BiPt3O8 in P63mc, #186, at 300 kelvin by r2SCAN => median heat-carrier speed in the most thermally conductive direction 2.0 km/s, median τ of heat-carrying phonons along the κ_max direction 35 ps
MgCd2O3 in Cc, #9 by r2SCAN (remark: signs depend on the cell's orientation) => electro-optic coefficient r23 -1.88 pm/V, electro-optic coefficient r42 -1.84 pm/V, electro-optic coefficient r53 0.39 pm/V, electro-optic coefficient r31 0.29 pm/V
ZrFeP in Pnma by r2SCAN => αa (300 K) 7.6 ppm/°C, coefficient of linear thermal expansion (CLTE) parallel to b at 300 K 14.5 ppm/°C, lattice thermal expansion coefficient (1/c)(dc/dT) at 300 K 3.3 ppm/°C
Si(PO4)(OH) in C2/c by r2SCAN => strongest IR peak position 1120 cm^-1, IR intensity of the most intense mode 1090 km/mol, combined IR intensity of all vibrational modes 7440 km/mol, wavenumber of the highest-lying longitudinal polar phonon 3656 cm^-1
UO2Cl2 in Pnma, #62 by r2SCAN => phonon contribution to the Helmholtz free energy (T = 50 K) 48 meV/atom, phonon contribution to the Helmholtz free energy (T = 100 K) 44 meV/atom, phonon contribution to the Helmholtz free energy (T = 200 K) 26 meV/atom, phonon contribution to the Helmholtz free energy (T = 298 K) -2 meV/atom, phonon contribution to the Helmholtz free energy (T = 600 K) -125 meV/atom, phonon contribution to the Helmholtz free energy (T = 1000 K) -346 meV/atom
ZnP in P-1, #2, at 300 kelvin by r2SCAN => median heat-carrier MFP 48 nm, median group velocity of heat-carrying phonons 2.8 km/s, median lifetime of heat-carrying phonons 16 ps
AlP in P42/mnm, #136, at 300 kelvin by r2SCAN => lattice contribution to the thermal conductivity along a within one grain of size 100 nm 19 W/(m·K), b-axis lattice thermal conductivity of a single 100 nm grain 19 W/(m·K), c-axis lattice thermal conductivity of a single 100 nm grain 28 W/(m·K)
BaCaSbF7 in P21/c, #14 by r2SCAN => Sb rms displacement from equilibrium along a, ⟨u_a²⟩^(1/2), at 298 K 0.100 Å, rms vibrational amplitude of Sb in the b direction at 298 K 0.102 Å, 298 K rms displacement ⟨u_c²⟩^(1/2) of antimony atoms 0.114 Å, F rms displacement from equilibrium along a, ⟨u_a²⟩^(1/2), at 298 K 0.147 Å, rms vibrational amplitude of F in the b direction at 298 K 0.148 Å, 298 K rms displacement ⟨u_c²⟩^(1/2) of fluorine atoms 0.143 Å